{"compound": "InScMo2O8", "space_group": "P-3m1", "method": "r2SCAN", "formation energy [eV/atom]": -2.35}
{"compound": "TiW2", "space_group": "P-3m1, trigonal", "method": "MACE-MPA-0 (machine-learned potential)", "formation energy [eV/atom]": -0.08}
{"compound": "SbTiZr2", "space_group": "P4/mmm, tetragonal", "method": "SCAN+rVV10", "formation energy [eV/atom]": -0.46}
{"compound": "LuO2ScY6", "space_group": "Fm-3m, cubic", "method": "rMS-RPBEl", "formation energy [eV/atom]": -1.04}
{"compound": "Sn3Ge2Se10", "space_group": "P-3m1", "method": "rVV10", "formation energy [eV/atom]": -0.20}
{"compound": "BC4CuN4", "space_group": "P-43m, cubic", "method": "vdW-DF-cx", "remark": "doubtful: it includes the strain energy of another functional's geometry", "formation energy [eV/atom]": 0.33}
{"compound": "ZnC2N2S2", "space_group": "C2/m", "method": "HSE06", "remark": "doubtful: it includes the strain energy of another functional's geometry", "formation energy [eV/atom]": 0.08}
{"compound": "B4NbZr", "space_group": "Pmmm, orthorhombic", "system": "(1,1) superlattice", "method": "PBEsol", "formation energy [eV/atom]": -0.93}